Computed values

Formula  Case  Method  Remark  a-axis lattice parameter [angstrom]  b-axis length [angstrom]  Lattice constant c [angstrom]
vacancy-compensated Sb-doped Pca2₁ HfO2, Sb on 18.8% of cation sites and vacancies on 4.69% of O sites  zero external stress, random alloy modelled by one Hf26Sb6O61 SQS  r2SCAN  not checked against measurements  5.339  5.082  5.124